Simulation summary

hybrid DFT (HSE06) gives GeSi2 (space group Imma) a computed energy band gap of 1.01 eV. G0W0 with spin-orbit coupling predicts that rhombohedral LaLi6Sb3 (space group R-3m) has a computed energy band gap of 0.51 eV. DFT (r2SCAN) predicts that cubic Cl4HgLi2 (space group Fd-3m) has a computed energy band gap of 2.87 eV. hybrid DFT (HSE06) gives Hg7SnAs4I6 (space group P213) a computed energy band gap of 1.90 eV.